Calculated properties

We ran r2SCAN+rVV10 on CdInPSe (R3m) and found that its crystal density is 5.22 g/cm^3, its E_hull (compound itself excluded from the hull) is 18 meV/atom and its cohesive energy (E_coh) is 3.08 eV per atom. When MnNd2O6Pt (P21/c) is calculated with r2SCAN+U, the crystal density is 8.35 g/cm^3. We ran GGA-PBEsol on antiperovskite Er3TlC (Pm-3m) and found that its crystal density is 10.82 g/cm^3, its E_hull (compound itself excluded from the hull) is -156 meV/atom and its Fermi-level density of states is 0.09 per eV per atom. When GeSc4Te3 (Cmmm) is calculated with r²SCAN, the crystal density is 5.38 g/cm^3, the E_hull (compound itself excluded from the hull) is 16 meV/atom and the Fermi-level density of states is 0.48 per eV per atom. When HfSe (P-6m2) is calculated with r²SCAN, the crystal density is 11.06 g/cm^3, the E_hull (compound itself excluded from the hull) is -61 meV/atom, the cohesive energy (E_coh) is 5.78 eV per atom and the Fermi-level density of states is 0.06 per eV per atom. When Rh3Pd2 (R-3m) is calculated with r2SCAN+rVV10, the crystal density is 12.36 g/cm^3, the E_hull (compound itself excluded from the hull) is 30 meV/atom, the cohesive energy (E_coh) is 5.24 eV per atom and the Fermi-level density of states is 1.29 per eV per atom. We ran r²SCAN on LiNaTe (Pnma) and found that its crystal density is 3.56 g/cm^3, its E_hull (compound itself excluded from the hull) is -15 meV/atom and its cohesive energy (E_coh) is 2.82 eV per atom. We ran r²SCAN on AgCuSnTe4Zn (I-4) and found that its crystal density is 5.92 g/cm^3, its E_hull (compound itself excluded from the hull) is 10 meV/atom, its cohesive energy (E_coh) is 2.84 eV per atom and its Fermi-level density of states is 0.02 per eV per atom.